Simulation summary

With PBEsol, we obtain for a Ge-for-Mo substitution (6-fold site) in Mo3B2 (space group P4/mbm, tetragonal) (4.17% Ge) a D(E) averaged from about 0.4 eV below to about 0.4 eV above EF of 0.516 states/eV per atom.

Calculations on a B-for-C substitution (next to 6 Nb) in TiNb5C2N4 (space group P1, triclinic) (1 in 8) with r2SCAN yield a substitution energy E_sub of 0.21 eV.

Calculations on a neutral Ag-on-In antisite in SrAgIn2 (space group Cmcm) (32-atom cell, from the pure elements) with r2SCAN yield a defect formation enthalpy ΔHf of 0.55 eV.

With PET-OMAD-S (machine-learned potential), we obtain for Rh2Ag3AuZn6 (space group I4mm) a formation energy per atom of -0.25 eV per atom.

Calculations on Sc6SiS5(010) surface (space group C2/m, monoclinic) (11.0 Å film) with r2SCAN yield a surface energy of 1.11 J m⁻².

Calculations on a sheet of SnCl2 (space group C2/m) (1 layer) with LDA yield an E_vac − E_CBM of 4.21 eV.

With r²SCAN+D3(BJ), we obtain for a Hf-for-Bi substitution (site 1 of 3) in Bi3InSe6 (space group Cm, monoclinic) (1 in 9) a cell parameter a of 7.093 Å, a b of 4.097 Å, a c lattice constant of 19.40 Å, a mean distance between the dopant and its 6 nearest neighbours of 2.704 Å and a relative variation of the volume per atom of -0.346 %.

Calculations on a neutral Te vacancy (site 1 of 2) in Zn4SSeTe2 (space group I-4) (32-atom cell, from the pure elements) with PET-MAD-S 1.6 (machine-learned potential) yield a defect formation enthalpy ΔHf of 3.36 eV.

With PBEsol, we obtain for Sr2P(11-20) surface (space group R-3m, rhombohedral) (11.1 Å film) a D(E) averaged from about 0.2 eV below to about 0.2 eV above EF of 0.419 states/eV per atom.

With SOGGA, we obtain for NiAu4Zn3(110) surface (space group P4/mmm, tetragonal) (8.8 Å film) (remark: doubtful) a D(E) averaged from about 0.2 eV below to about 0.2 eV above EF of 0.409 states/eV per atom.

Calculations on CoPdNi4(11-20) surface (space group P3m1, trigonal) (6.3 Å film) with AM05 (remark: doubtful: it includes the strain energy of another functional's geometry) yield a surface energy of 2.70 J m⁻².

With r²SCAN+D3(BJ)-ATM, we obtain for a Te-for-Ta substitution in trirutile Ta2VO6 (25% Te) (remark: not the ground state) a total magnetization of the cell of 5 μ_B and a largest on-site spin moment of 1.985 μ_B.

With LDA, we obtain for a Mo-for-Ta substitution in Ba2TiTaO6 (space group Fm-3m, cubic) (1 in 4) (remark: doubtful) a spin polarization near the Fermi level of 0.91 % and a total magnetization of the cell of 1.083 μ_B.

With HSE06, we obtain for Mg4Sc4Sn4PN11 (space group P1, triclinic) (close pair) a cell parameter a of 8.156 Å, a b of 8.177 Å, a c lattice constant of 10.63 Å and a minimum distance between the two phosphorus atoms of 3.499 Å.

With r2SCAN, we obtain for a (100)-oriented film of FeCo4Ge (about 15 Å thick (on the ordered crystal's own axes)) a work function φ of 4.36 eV.

With TASK, we obtain for Ca2SnTe3(11-20) surface (space group P-3m1, trigonal) (4.5 Å film) an IP of 4.99 eV.

Calculations on NiAg3In6 (space group P3m1, trigonal) with r2SCAN yield a cell parameter a of 4.692 Å and a c lattice constant of 11.20 Å.

Calculations on a vanadium-for-Ta substitution in Ta2RhAl3 (space group P63/mmc, hexagonal) (1 in 12) with r²SCAN+SOC (remark: doubtful: it includes the strain energy of another functional's geometry) yield a substitution energy E_sub of 0.70 eV.

Calculations on the (001) surface of YCu4 (space group I4/mmm) (6.7 Å film) with r2SCAN yield a work function φ of 3.52 eV.

With PBEsol, we obtain for a neutral vacancy on the Ga sublattice (site 1 of 3) in Ga5AlN6 (space group C222, orthorhombic) (24-atom cell) (remark: doubtful: the cell, or its vacuum, may be too small for this result) a computed largest energy gap near the Fermi level of 1.081 eV and a computed energy of the lowest unoccupied state relative to the highest occupied state of 0.236 eV.

When LaGaO3 (orthorhombic perovskite, Pnma) is measured, the band gap is 4.4 eV. With DD-RSH-CAM, we obtain for rhombohedral lanthanum gallate (space group R-3c, rhombohedral) a computed largest energy gap near the Fermi level of 6.711 eV and a computed energy of the lowest unoccupied state relative to the highest occupied state of 6.711 eV.

Calculations on a Cl-for-S substitution in Cd2Hg2SSe3 (space group P3m1, trigonal) (1 in 4) with r²SCAN+rVV10 yield a computed energy of the lowest unoccupied state relative to the highest occupied state of 0.000 eV.

Calculations on a (11-20) film of PtAg3 (about 8 Å thick ({110} on the underlying cubic axes)) with PBEsol yield a work function φ of 4.43 eV.

Calculations on the (001) surface of Sc4CSn2 (space group I4/mmm) (22.2 Å film) with HSE06 yield a computed band gap of 0.00 eV.